First-principles data

- Zn7V (space group Fm-3m, No. 225), neutral v_Zn (next to 12 Zn), simulation box of 32 atoms: DFT-PBEsol electronic DOS in a window of about ±0.4 eV centered on the Fermi energy 0.519 states/eV per atom, spin polarisation in the vicinity of the Fermi level -3.87 %
- CrCsSe2 (space group R-3m, No. 166): r2SCAN+rVV10 (remark: doubtful: it includes the strain energy of another functional's geometry) E_f -1.09 eV atom⁻¹
- GeS2 (space group P4_2/nmc, No. 137), Sn_Ge, substitution level 1/8: r2SCAN+D3(BJ) a 3.508 Å, lattice parameter c 11.05 Å, average bond length at the dopant site (4 nearest neighbors) 2.395 Å, volume change per atom 2.270 %
- Al12PtIrCo2 (space group Pm, No. 6): PBEsol+DMFT calculated bandgap 0.00 eV
- fluorite-type In2Au, Ti_Au, substitution level 1/8: DFT-r2SCAN electronic DOS in a window of about ±0.4 eV centered on the Fermi energy 0.421 states/eV per atom
- YLuN2 (space group P-3m1): SG4 G_Hill 138.7 GPa, Hill-averaged Young's modulus 329.6 GPa, second-order elastic constant C11 358.3 GPa, second-order elastic constant C12 82.63 GPa, second-order elastic constant C13 86.54 GPa
- WMo (space group P4/nmm), (100) surface, 4.4 Å film: HSE12s calculated bandgap 0.00 eV
- PtRh2Ir (space group R-3m, No. 166), (11-20) surface, film 5.4 angstroms in thickness: MS0 electronic DOS in a window of about ±0.2 eV centered on the Fermi energy 1.832 states/eV per atom
- AlCuTe2 (space group I-42d, No. 122), Pd_Al, substitution level 1/8: DFT-PBEsol (remark: doubtful) substitution energy E_sub 1.16 eV
- RhCrTi2 (space group P4/mmm, No. 123), (110) surface, film 6.4 angstroms in thickness: DFT (LDA) electronic DOS in a window of about ±0.2 eV centered on the Fermi energy 1.192 states/eV per atom, spin polarisation in the vicinity of the Fermi level -16.51 %, highest spin magnetic moment among all atomic sites 1.409 μB
- LiRaFeF6 (space group P312), (11-20) surface, 8.0 Å film: DFT-HSE06 highest spin magnetic moment among all atomic sites 4.255 μB
- Hf6CN2 (space group P-31m): HISS electronic DOS in a window of about ±0.2 eV centered on the Fermi energy 0.557 states/eV per atom
- TlRbI2 (space group R3m, No. 160), (11-20) surface, film 9.8 angstroms in thickness: DFT-PBEsol IP 5.05 eV
- ZrSnSe4 (space group I-4), Ga substituting for Sn, 1 in 5: DFT-r2SCAN substitution energy E_sub 0.56 eV
- IrHfGe (space group Pnma, No. 62), (100) surface, film 9.7 angstroms in thickness: DFT-r2SCAN surface energy σ 1.97 J/m2
- Ni2Pt6Nb (space group C2/m, No. 12), (100) surface, film 5.5 angstroms in thickness: DFT-HSE06 (remark: doubtful: it includes the strain energy of another functional's geometry) surface energy σ 1.82 J/m2